Formula	Symmetry	System	Theory	Result
Ti2Sn2S7Se	P3m1	on the lattice of Hf2Sn2S7Se	HSE06+D3	calculated lowest direct band-gap energy E_dir 1.076 eV
Cu₅NiPt₄	P4/mmm	-	PET-OMat-S (machine-learned potential)	ΔHf -0.09 eV per atom